Computed values

According to DFT-r2SCAN, the (111) facet of MnNb₂O₆ in Pbcn, #60 (remark: perhaps lowered by a distortion) has a surface energy per unit area of 1.0 J m⁻².
According to DFT-r2SCAN, Sr2TiPt7P3 in I-4m2 has a shear modulus μ of 55 GPa and a Young's modulus (Y) of 148 GPa.
According to r2SCAN+rVV10, the (111) facet of MgSeO₄ in Cmcm, #63 has a surface energy per unit area of 0.8 J m⁻².
At the MS2 level, Sc17Ru9Hg9 in Cm shows a heat of formation of -0.6 eV atom⁻¹.
At the r2SCAN+rVV10 level, the (100) facet of ScTe in Fm3̄m, #225 shows a surface energy per unit area of 0.4 J m⁻².
According to DFT-PBEsol, CaAg₂Al₃ in P6/mmm, #191 has a B0 of 81 GPa.
At the r2SCAN+U level, the (121) facet of CaV₃O₅ in P2₁/m, #11 shows an energy of adsorption Ead of H bound to an anion of -0.15 eV.
At the DFT-r2SCAN level, ordered Cd₀.₅Zn₀.₅Te in I4̄2d, #122 shows an ion-clamped dielectric constant (r²SCAN) of 7.73.
According to DFT-r2SCAN, ZrNiBC in P4/nmm, #129 has a theoretical VBM–CBM gap of 0.0 eV.
According to r2SCAN+rVV10, ZnIn₂TeS₃ in Pm, #6 has a volume per atom of 25 A^3/atom.
According to DFT-r2SCAN, BaIn6 in I4/mmm has a ρ of 6.64 g/cm³, an energy relative to competing phases of 56 meV per atom, a cohesive energy per atom of 2.66 eV atom⁻¹ and a N(EF) of 0.39 per eV per atom.
According to the study of doping limits (r2SCAN, against HSE06's band edges), Sm₂Hf₂O₇ pyrochlore has an n-type doping limit (E_CBM − EF) of 0.61 eV.